Task: estimate the PBE0@PBE result for NaAsF6 (space group Fm-3m).
Answer: calculated bandgap 8.50 eV

Q: What does TPSS give for orthorhombic ZnB2CSi (space group Pmn2_1)?
A: The electronic density of states near the Fermi level (within about 0.2 eV) is 0.112 states/eV per atom.

Q: What does PBEsol give for tetragonal TiTaC2 (space group P4/mmm)?
A: The elastic tensor component C13 is 111.2 GPa, the elastic tensor component C33 is 718.6 GPa and the elastic tensor component C44 is 196.1 GPa.

Task: estimate the optB88-vdW result for trigonal Zr2HfCN2 (space group P3m1).
Answer: formation energy from the elements -1.74 eV/atom